DFT results

GaAs, Va_{As}-Hᵢ associate | HSE06 hybrid DFT (remark: v_As–H_i can rearrange into a lower defect; v_As can rearrange into a lower defect) | complex binding energy ((Va_{As}–Hᵢ)•• from Va_{As}• + Hᵢ•, energy cost of separating the pair) 1.46 eV | complex binding energy ((Va_{As}–Hᵢ)× from Va_{As}′ + Hᵢ•, energy cost of separating the pair) 1.88 eV
m-HfO₂, Sr_{Hf}-Ti_{Hf} associate | HSE06 hybrid DFT (remark: the host may rearrange around Sr_Hf–Ti_Hf(+1); a lower state of Sr_Hf–Ti_Hf(+1) may be missing; the host may rearrange around Sr_Hf(+1)) | complex binding energy ((Sr_{Hf}–Ti_{Hf})• from Sr_{Hf}• + Ti_{Hf}×, energy cost of separating the pair) 0.74 eV